First-principles data

In1 Ir1 La3 [Cmmm] / DFT (r2SCAN) / per-atom electron population of the occupied In(5s) states: 1.2 / occupied In 5s band centre relative to E$_{F}$: -5.32 eV / per-atom electron population of the occupied In(5p) states: 2.1 / occupied In 5p band centre relative to E$_{F}$: -1.34 eV
Hf4Ni3Rh [Pmm2] / DFT (r2SCAN) / reflectivity at 450 nm: 50 % / reflectivity at 550 nm: 53 % / reflectivity at 633 nm: 57 % / reflectivity at 650 nm: 57 %
Ag4 In2 La3 [C2/m] / DFT (r2SCAN) / minimum Ag–In interatomic distance: 2.82 angstrom / closest Ag–Ag contact distance: 2.83 angstrom / minimum La–Ag interatomic distance: 3.21 angstrom
Sc1 Ti5 [P$\bar{6}$2m] / DFT (r2SCAN) / reflectivity at 450 nm: 58 % / reflectivity at 550 nm: 61 % / reflectivity at 633 nm: 59 % / reflectivity at 650 nm: 59 %
Al3 Rh1 Sc1 Si2 Y2 [Amm2] / DFT (r2SCAN) / ε′(633 nm): 10 / dielectric loss factor ε″ at 633 nm wavelength: 21
Au1 Ca3 Rh2 [P4/mmm] / DFT (r2SCAN) / reflectivity at 450 nm: 58 % / reflectivity at 550 nm: 58 % / reflectivity at 633 nm: 63 % / reflectivity at 650 nm: 63 %
Na3B3O5(OH)2 [Pnma] / DFT (r2SCAN) / single-crystal elastic constant C11: 114 GPa / single-crystal elastic constant C12: 29.9 GPa / single-crystal elastic constant C13: 56.5 GPa / single-crystal elastic constant C22: 78.3 GPa / single-crystal elastic constant C23: 23.0 GPa / single-crystal elastic constant C33: 114 GPa
K3GaS3 [C2/m] / hybrid DFT (HSE06) / theoretical E$_{g}$ (direct): 3.96 eV / theoretical SOC-corrected band gap: 3.85 eV
Fe5 Ga1 Ti4 [P4/mmm] / DFT (r2SCAN) (remark: metallic, and in good metals electrons carry most of the heat) / K/G: 1.56 / v$_{l}$: 6.74 km s⁻¹ / shear-wave speed c$_{s}$: 3.96 km s⁻¹ / average speed of sound: 4.39 km s⁻¹ / Debye temperature θ$_{D}$: 563 K / κ$_{ph}$,min: 1.5 W/(m·K)
BaAu2GeS4 [I222] / r²SCAN+rVV10 / K/G: 3.16 / v$_{l}$: 2.95 km s⁻¹ / shear-wave speed c$_{s}$: 1.39 km s⁻¹ / average speed of sound: 1.57 km s⁻¹ / Debye temperature θ$_{D}$: 160 K / κ$_{ph}$,min: 0.38 W/(m·K)
Cl6 Ge2 Pb1 [C2/c] / r²SCAN+rVV10 / hull distance: 66 meV atom⁻¹ / E$_{coh}$: 3.19 eV/atom / theoretical density: 3.83 g/cc / formation energy with SOC: -1.031 eV/atom
NaReO2F4 [P-421m] / r²SCAN+rVV10 / per-atom electron population of the occupied Re(5d) states: 3.7 / centroid of the occupied Re 5d PDOS (E$_{VBM}$ = 0): -4.44 eV / per-atom electron population of the occupied O(2p) states: 4.4 / centroid of the occupied O 2p PDOS (E$_{VBM}$ = 0): -1.74 eV / per-atom electron population of the occupied F(2p) states: 5.6 / centroid of the occupied F 2p PDOS (E$_{VBM}$ = 0): -2.40 eV